SevenNet-0 (machine-learned potential) predicts that the Hf-Cr-Pt compound Hf2CrPt in P4/mmm (remark: doubtful: it relaxed to a cell whose proportions differ from the given one's by over 8%) has a bulk elastic modulus of 173 GPa.
PET-MAD-S 1.6 (machine-learned potential) gives MgHg3Se2Te2 in Cmm2 a bulk elastic modulus of 42 GPa.
PBEsol predicts that the V-Rh compound VRh7 in P-6m2 (on the lattice of VCo7) has a bulk elastic modulus of 840 GPa.
r2SCAN predicts that Mo2AuSe4 in Fd-3m (on the lattice of Cr2AuSe4) has a bulk elastic modulus of 116 GPa.
HSE06 gives the Y-Pt-In compound Y2Pt2In in P4/mbm a bulk elastic modulus of 103 GPa.
MACE-MPA-0 (machine-learned potential) gives Li2BaGeO4 in I-42m a bulk elastic modulus of 78 GPa.
r2SCAN gives the Ru-Co-Ni-Al compound RuCo2NiAl2 in P3m1 (remark: doubtful) a bulk elastic modulus of 196 GPa.
vdW-DF-cx gives NaFeP (sodium iron phosphide) in P4/nmm a bulk elastic modulus of 58 GPa.
HSE06 gives InGa2AlP4 (indium gallium aluminum phosphide) in P-42m a bulk elastic modulus of 83 GPa.
MACE-MPA-0 (machine-learned potential) predicts that In4Si3GeO14 in R-3m has a bulk elastic modulus of 210 GPa.
MACE-MPA-0 (machine-learned potential) gives the Nb-Mn-Ni compound NbMnNi2 in I4/mmm (on the lattice of MoMnNi2) a bulk elastic modulus of 208 GPa.
r2SCAN gives the Cr-Zn-Ga compound Cr4ZnGa in P4/nmm (remark: not the ground state; doubtful: the cells may be in different spin or electronic states, so their differences needn't come from the stated change) a bulk elastic modulus of 139 GPa.